| formula | symmetry | case | method | remark | result |
|---|---|---|---|---|---|
| monoclinic HfO₂ | P2₁/c | substitutional C impurity at the O site next to a substitutional Ta impurity at the Hf site (C_{O}–Ta_{Hf}), charge -1, on the O site with 4 Hf at 2.14 to 2.25 Å, atom: Hf with 6 O at 2.06 to 2.28 Å and 1 C at 2.17 Å, 2.2 Å from the defect | r²SCAN ΔSCF | such values missed their lab check, which had only other elements; the frozen core may make Hf's shifts 10 to 20% too large | binding-energy shift of the Hf 4f photoemission peak from its position in the defect-free material -0.96 eV; initial-state contribution to the Hf 4f core-level shift relative to the perfect crystal -0.67 eV; final-state relaxation contribution to the Hf 4f BE shift from the perfect-lattice value -0.29 eV |
| monoclinic HfO₂(001) slab supported on non-crystalline SiO₂ | - | Hf atom (bonded to 6 O at 2.03 to 2.24 Å and 1 Si at 3.08 Å; 2.1 Å from the defect's centre; 1.0 Å into the monoclinic HfO2 from the interface) at an O vacancy (charge 0; 0.6 Å into the amorphous SiO2 from the interface) in a stack | HSE06 ΔSCF | atoms' shifts narrowly missed their lab check; one small model of the interface; the frozen core made Hf's shifts 21% too large in test molecules | ΔBE (Hf 4f, same atom, with defect minus without) -0.04 eV |